Computed values

crystal  symmetry  case  method  remark  result  measured
Sc2MnRh3  Cmmm  (100) face, 4.4 Å thick layer  DFT-r2SCAN  -  mean distance to the nearest neighbour 2.634 Å; distance between the film's outermost nuclei 2.344 Å; shortest distance between two atoms 2.629 Å  -
CdSnAsSb  Cc  (010) face, 13.4 Å thick layer  PET-MAD-S 1.6+D3(BJ) (machine-learned potential)  -  surface energy 0.62 J/m²  -
AgAlS2O8  C2/m  -  DFT-PBEsol  -  energy of formation -1.66 eV per atom  -
AgCu4F8  C2/m  neutral F vacancy (site 1 of 3), 26-atom cell, from the pure elements  DFT-r2SCAN  -  defect formation energy 3.34 eV  -
Ba4Te2PS7  P1  dopants close together  r²SCAN+rVV10  doubtful: the reference from which the result counts may be unsound  interaction energy of the pair (negative for attraction) -3.907 eV  -
LuFe4B  P6/mmm  -  DFT-r2SCAN  -  lattice constant a 5.016 Å; lattice constant c 7.004 Å  a = 5.007 Å (CeCo4B type, 298 K)
Au2Ga5  C2/c  (001) face, 7.4 Å thick layer  DFT-r2SCAN  -  density of states within about 0.2 eV of the Fermi level 0.359 states/eV per atom  -
Ge2As2Te5  P-3m1  Sb substitutional on As, sublattice concentration 1/8  rev-vdW-DF2  -  substitution energy -0.21 eV  -
Se  Pm-3m  -  r²SCAN+SOC  -  calculated band gap 0.00 eV  Se (hexagonal tellurium structure): band gap 1.8 eV (298 K)
Sc2Co2Si  Immm  (100) face, 7.5 Å thick layer  TM  -  density of states within about 0.2 eV of the Fermi level 0.945 states/eV per atom  -
La2PdNi3As4  P-4m2  neutral Pd-on-Ni antisite (4-fold site), 30-atom cell, from the pure elements  SevenNet-l3i5 (machine-learned potential)  -  defect formation energy -0.51 eV  -
TaNi5  F-43m  -  DFT (LDA)  -  density of states within about 0.4 eV of the Fermi level 0.909 states/eV per atom  -
SrCa3Zn8  P3m1  neutral interstitial H, 36 atoms/cell  DFT (LDA)  -  density of states within about 0.4 eV of the Fermi level 0.454 states/eV per atom  -
MnNiSn  F-43m  Al substitutional on Ni, sublattice concentration 1/8  DFT-HSE06  -  spin polarisation near the Fermi level -13.11 %; net spin moment of the cell 32 μB; largest spin moment on one atom 4.149 μB  -
RbNiInCl6  P312  (11-20) face, 6.3 Å thick layer  DFT-r2SCAN  -  net moment 0.22 μB per atom  -
Ag3GaBi3S8  R-3m  neutral Bi-site vacancy, 30 atoms/cell  DFT-HSE06  -  density of states within about 0.4 eV of the Fermi level 0.365 states/eV per atom  -
Hf3ZrC2N2  R3m  (11-20) face, 4.8 Å thick layer  HISS  -  calculated band gap 0.00 eV  -
Zr3Au2Zn4  C2/m  (001) surface, 21.0 Å film  BEEF-vdW  -  work function 4.32 eV  -
Nb6Al7  R-3m  -  DFT-r2SCAN  -  energy of formation -0.40 eV per atom  -
Rb2LaBiSe4  P2/m  Zn substitutional on Bi, sublattice concentration 1/4  DFT (LDA)  -  calculated gap between filled and empty levels 0.344 eV  -
Ti2AgCuAl2  Amm2  -  DFT-r2SCAN  -  density of states within about 0.4 eV of the Fermi level 0.510 states/eV per atom; spin polarisation near the Fermi level -1.49 %; largest spin moment on one atom 1.258 μB  -
ThSe (thorium monoselenide)  Pm-3m  -  r²SCAN+SOC  -  energy of formation -1.56 eV per atom  -
In3Al3PAs5  R3  neutral Al self-interstitial, relative to the pure elements, supercell of 24 atoms  DFT-PBEsol  -  defect formation energy 2.12 eV  -
chalcopyrite cadmium germanium arsenide  I-42d  Sb substitutional on As, sublattice concentration 1/16  DFT-HSE06  -  substitution energy 0.42 eV  -